Computed values

Calculations on double perovskite Tb$_2$NiMnO$_6$ with r2SCAN+U yield an other spins edge below the valence band top of 0.42 eV and an other spins edge above the conduction band bottom of 0.83 eV.